Q: What does r²SCAN+rVV10 give for Rb2BaBr4 (I-42d)?
A: The shear modulus is 11 GPa and the tensile modulus is 29 GPa.

Q: What does r2SCAN give for Ti6C5 (C2/m)?
A: The shear modulus is 173 GPa and the tensile modulus is 409 GPa.

Task: estimate the r2SCAN result for KOsF6 (R-3).
Answer: shear modulus 12 GPa and tensile modulus 30 GPa

Q: What does r²SCAN+rVV10 give for Ag2CdGeSe4 (Pc)?
A: The shear modulus is 13 GPa and the tensile modulus is 35 GPa.

Q: What does PBEsol give for Cs6SiS4 (P63mc)?
A: The shear modulus is 5 GPa and the tensile modulus is 14 GPa.

Task: estimate the r2SCAN result for K3GdI6 (P21/c).
Answer: shear modulus 4 GPa and tensile modulus 11 GPa

Q: What does r2SCAN give for Ru2CuAl3 (P-3m1)?
A: The shear modulus is 79 GPa and the tensile modulus is 208 GPa.

Task: estimate the r²SCAN+rVV10 result for TaReSi (P-62m).
Answer: shear modulus 129 GPa and tensile modulus 335 GPa

Q: What does r2SCAN give for ordered Sr0.5Ca0.5P (P-62m)?
A: The shear modulus is 28 GPa and the tensile modulus is 72 GPa.

Task: estimate the r2SCAN result for Ta5W5Mo2 (C2/m).
Answer: shear modulus 101 GPa and tensile modulus 269 GPa

Q: What does r2SCAN give for La3HfSb5 (P63/mcm)?
A: The shear modulus is 35 GPa and the tensile modulus is 90 GPa.

Q: What does r2SCAN give for AlMo4S8 (F-43m)?
A: The shear modulus is 55 GPa and the tensile modulus is 138 GPa.

Task: estimate the r2SCAN result for Zn2GaO2N (P63mc).
Answer: shear modulus 62 GPa and tensile modulus 166 GPa

Task: estimate the r2SCAN result for CuGeF6 (P-1).
Answer: shear modulus 29 GPa and tensile modulus 69 GPa

Task: estimate the r2SCAN result for Ti6ON (P-31c).
Answer: shear modulus 102 GPa and tensile modulus 254 GPa

Q: What does PBEsol give for Ti5NbC3 (C2/m)?
A: The shear modulus is 67 GPa and the tensile modulus is 175 GPa.

Q: What does r2SCAN give for SrPd4Si2 (Cmmm)?
A: The shear modulus is 40 GPa and the tensile modulus is 106 GPa.

Q: What does r2SCAN give for Y3GaO6 (Cmc21)?
A: The shear modulus is 68 GPa and the tensile modulus is 178 GPa.

Task: estimate the r2SCAN result for Cu3TaSe2S2 (Cmm2).
Answer: shear modulus 26 GPa and tensile modulus 64 GPa

Q: What does r2SCAN give for wurtzite ZnO (P63mc)?
A: The shear modulus is 42 GPa and the tensile modulus is 115 GPa.
Experimentally, ZnO (P63mc) has a shear modulus of 44.2 GPa and a Young's modulus of 129 GPa (approximate, value used for microwire).

Q: What does r²SCAN+rVV10 give for LiInTeS (I212121)?
A: The shear modulus is 15 GPa and the tensile modulus is 40 GPa.

Q: What does r²SCAN+rVV10 give for CsDyZnTe3 (Cmcm)?
A: The shear modulus is 15 GPa and the tensile modulus is 37 GPa.

Task: estimate the r2SCAN result for NaSr3 (Pm-3m).
Answer: shear modulus 4 GPa and tensile modulus 11 GPa

Q: What does r²SCAN+U give for ScCrO4 (Cmmm)?
A: The shear modulus is 95 GPa and the tensile modulus is 247 GPa.

Q: What does r2SCAN give for ZrNb2C3 (P-3m1)?
A: The shear modulus is 204 GPa and the tensile modulus is 493 GPa.

Task: estimate the r²SCAN+rVV10 result for La7PBr12 (R-3).
Answer: shear modulus 11 GPa and tensile modulus 28 GPa

Q: What does r2SCAN give for Ag2CdSiSe3S (P1)?
A: The shear modulus is 13 GPa and the tensile modulus is 36 GPa.

Q: What does PBEsol give for orthorhombic MgGeN2 (Pna21)?
A: The shear modulus is 84 GPa and the tensile modulus is 213 GPa.

Task: estimate the PBEsol result for IrAl3 (P63/mmc).
Answer: shear modulus 52 GPa and tensile modulus 140 GPa

Task: estimate the r2SCAN result for Ta8CN7 (Fm-3m).
Answer: shear modulus 137 GPa and tensile modulus 364 GPa

Q: What does r2SCAN give for CoBe2 (I4/mmm)?
A: The shear modulus is 125 GPa and the tensile modulus is 304 GPa.

Task: estimate the r2SCAN result for Y2TeO6 (P212121).
Answer: shear modulus 68 GPa and tensile modulus 175 GPa